Compound & System & Functional & Remark & Result \\
\hline
non-crystalline Ta2O5 with 4.7 surface OH groups per square nanometer & reaction O-H* + Ru(EtCp)2 → O-Ru(EtCp)* + EtCpH (Ru(EtCp)2 = bis(ethylcyclopentadienyl)ruthenium) at a full inhibitor layer of aniline (bound by aniline + OH* → C6H6N* + H2O; 3.9 per nm²), less one molecule per cell,, 1.27 nm² supercell, gas pressure 10 Pa & transition-state theory on HSE06-D3(BJ)//r2SCAN+rVV10 & not checked against measurements; crowded by its periodic images; from a constrained structure, not a true saddle; one patch of a glass that a learned potential made; the slab has a lower form; with estimated vibrations & activation energy of the reaction from the adsorbed state, from the local Arrhenius slope at 250 °C 1.28 eV; log10 of the forward rate constant from the adsorbed state (s⁻¹) at 250 °C -0.3; log10(forward TOF / s⁻¹) at 250 °C, without the back reaction -8.5 \\
clean (111) facet of Cu & reaction tBuCOOH → O2CtBu* + H* (by O-H scission; tBuCOOH = pivalic acid), 0.88 nm² supercell, gas pressure 10 Pa & transition-state theory on optB88-vdW//r2SCAN+rVV10 & r2SCAN+rVV10 missed its lab check on sticking probabilities & activation energy of the reaction from the adsorbed state, from the local Arrhenius slope at 250 °C 0.57 eV; log10 of the forward rate constant from the adsorbed state (s⁻¹) at 250 °C 7.4; lg(k_rev/s⁻¹), T = 250 °C 4.3; log10 of the reaction probability per surface collision at 250 °C -3.5 \\